When hexagonal Sn2Hf3B3 in P-6m2, #187 is calculated with r²SCAN, the compression modulus is 154 GPa. When Rh6In3AsS4 in P2 is calculated with HSE06, the E_form is -0.66 eV atom⁻¹. We ran r2SCAN+U, for its lowest face on CoVO3 in P-1 and found that its E_surf is 0.92 J/m² and its ionisation energy (IE) for this crystal face is 5.55 eV. We ran r²SCAN on tetragonal SnCu2Hf3 in P4/nmm, #129 and found that its atomic volume is 19.3 Å³/atom.